Computed values

| Crystal | Space group | System | Functional | Work function [eV] |
|---|---|---|---|---|
| MgYNi2Si2 | P-3m1 | (11-20) surface, 8.1 Å film | DFT (PBEsol) | 4.2 |